* Mn segregated at the Σ9 (114)[1-10] symmetric tilt grain boundary in bcc Mo, Mo substitutional site, 1.5 Å off the boundary plane, 1 solute/0.84 nm²: r2SCAN meta-GGA (remark: this method missed its lab check) segregation energy from a substitutional site in bulk Mo (negative if bound) -0.14 eV